| crystal | symmetry | case | functional | remark | specific surface energy [J m-2] |
|---|---|---|---|---|---|
| La1 N2 O1 Ta1(110) surface | Fmmm | thickness t = 5.6 Å | GGA-PBEsol | - | 1.22 |
| Nb1 Se8 Ta1(100) surface | P422 | thickness t = 5.9 Å | GGA-PBE | doubtful: it includes the strain energy of another functional's geometry | 0.05 |
| C1 Ge2 Si2 Sn1(100) surface | Imm2 | thickness t = 5.4 Å | optB88-vdW | doubtful: it includes the strain energy of another functional's geometry | 0.77 |
| HfGeO$_{4}$ (hafnium germanate) | Cmmm | (100) facet, thickness t = 6.6 Å | GGA-PBE | - | 0.65 |
| Si$_{2}$C (disilicon carbide) | Imm2 | (100) facet, thickness t = 8.1 Å | Tersoff (force field) | - | 1.63 |
| Cl4 Mn1 Na2(010) surface | Pbam | thickness t = 17.6 Å | revPBE | doubtful: it includes the strain energy of another functional's geometry | 0.21 |
| Bi2 Ca1(001) surface | Cmcm | thickness t = 4.5 Å | MACE-MPA-0 (machine-learned potential) | - | 0.42 |
| beta-tin nitride(0001) surface | P6$_{3}$/m | thickness t = 8.7 Å | PBEsol+D3 | doubtful: it includes the strain energy of another functional's geometry | 1.73 |
| C1 Ge1 Si2(11$\bar{2}$0) surface | R3m | thickness t = 3.6 Å | GGA-PBE | - | 0.77 |
| CoNiGeSi3 | R3m | (11-20) surface, 7.7 Å film | GGA-PBEsol | doubtful: it includes the strain energy of another functional's geometry | 1.58 |
| B2 Fe1 Ni1(010) surface | Amm2 | thickness t = 7.0 Å | CHGNet 0.3.0 (machine-learned potential) | - | 1.56 |
| CuO (cupric oxide) | P4$_{2}$/mmc | (101) facet, thickness t = 5.1 Å | rev-vdW-DF2 | doubtful: it includes the strain energy of another functional's geometry | 0.75 |
| LiC6 | P6/mmm | (10-10) surface, 7.5 Å film | optB88-vdW | doubtful: it includes the strain energy of another functional's geometry | 3.89 |
| As2 Co1 Li2 Mn1(001) surface | P$\bar{4}$m2 | thickness t = 6.2 Å | MACE-MPA-0 (machine-learned potential) | - | 0.32 |
| Mo2CoS4 | C2/m | (001) surface, 5.4 Å film | r²SCAN | doubtful: it includes the strain energy of another functional's geometry | 1.82 |
| Bi3 Sb1 Se1 Te5(010) surface | Cm | thickness t = 8.6 Å | GGA-PBEsol | - | 0.41 |